Simulation summary

HSE12s run on Bi2SnZn (110) [No. 122], t_film = 4.6 Å (remark: doubtful: it includes the strain energy of another functional's geometry) finished: E_surf = 0.34 J m-2
EAM (force field) run on PdNi2 [P-3m1], (10-10) surface, 9.0 Å film finished: E_surf = 1.67 J m-2
r²SCAN+D3(BJ) run on Zn2Au2Sr (100) [No. 139], t_film = 8.4 Å finished: E_surf = 1.12 J m-2
r²SCAN+rVV10 run on ScSe2 (001) [No. 12], t_film = 20.9 Å finished: E_surf = 0.54 J m-2
vdW-DF3-opt2 run on aluminum niobate (010) [No. 15], t_film = 10.1 Å finished: E_surf = 1.71 J m-2
r2SCAN meta-GGA run on Co4Rh3 (11-20) [No. 160], t_film = 6.5 Å (remark: doubtful) finished: E_surf = 2.32 J m-2
MACE-MPA-0 (machine-learned potential) run on WPtNi [I4mm], (100) surface, 4.1 Å film finished: E_surf = 2.37 J m-2
r2SCAN meta-GGA run on Y2IrSi2 [C2/m], (010) surface, 8.3 Å film finished: E_surf = 1.76 J m-2
PET-OMAD-S+D3(BJ) (machine-learned potential) run on Au2Cs3Br (101) [No. 123], t_film = 8.0 Å finished: E_surf = 0.56 J m-2
MACE-MPA-0 (machine-learned potential) run on LaPd4Sn2 [P42/mnm], (001) surface, 6.3 Å film finished: E_surf = 1.12 J m-2
PET-OMAD-S (machine-learned potential) run on ordered W0.5Mo0.5Ge2 (110) [No. 123], t_film = 4.7 Å finished: E_surf = 1.65 J m-2
MACE-MPA-0 (machine-learned potential) run on AgCu5 [P4/mmm], (110) surface, 3.7 Å film finished: E_surf = 1.20 J m-2
r²SCAN-L run on MoV4 (0001) [No. 166], t_film = 13.0 Å (remark: doubtful: it includes the strain energy of another functional's geometry) finished: E_surf = 3.09 J m-2
HSE06 hybrid DFT run on dicopper tin trisulfide (010) [No. 44], t_film = 11.4 Å (remark: doubtful: it includes the strain energy of another functional's geometry) finished: E_surf = 0.25 J m-2
r²SCAN+D3(BJ) run on Y4SiAs2Se (100) [No. 119], t_film = 11.5 Å (remark: doubtful: it includes the strain energy of another functional's geometry) finished: E_surf = 0.91 J m-2
r2SCAN meta-GGA run on InBa4O (001) [No. 88], t_film = 13.5 Å finished: E_surf = 0.36 J m-2
PET-OMat-S (machine-learned potential) run on PtCaP (001) [No. 198], t_film = 9.3 Å finished: E_surf = 0.95 J m-2
DFT-LDA run on CuAuF6 (010) [No. 14], t_film = 13.8 Å (remark: doubtful: it includes the strain energy of another functional's geometry) finished: E_surf = 0.92 J m-2
DFT (PBEsol) run on InPd4Sc2Y (10-10) [No. 166], t_film = 4.0 Å finished: E_surf = 1.41 J m-2
r²SCAN+SOC run on Rh3PtAl4 [P4/mmm], (110) surface, 8.3 Å film (remark: doubtful: it includes the strain energy of another functional's geometry) finished: E_surf = 1.84 J m-2
r²SCAN+SOC run on ordered IrIn0.2Al0.8 (101) [No. 123], t_film = 8.8 Å (remark: doubtful: it includes the strain energy of another functional's geometry) finished: E_surf = 2.62 J m-2
vdW-DF2 run on Zn2Hf3 (110) [No. 123], t_film = 9.1 Å (remark: doubtful: it includes the strain energy of another functional's geometry) finished: E_surf = 1.39 J m-2
DFT (PBEsol) run on AlAgMg6 (100) [No. 139], t_film = 8.9 Å finished: E_surf = 0.80 J m-2
HSE06 hybrid DFT run on GaCo2Ge2 (0001) [No. 164], t_film = 9.4 Å (remark: doubtful: it includes the strain energy of another functional's geometry) finished: E_surf = 1.31 J m-2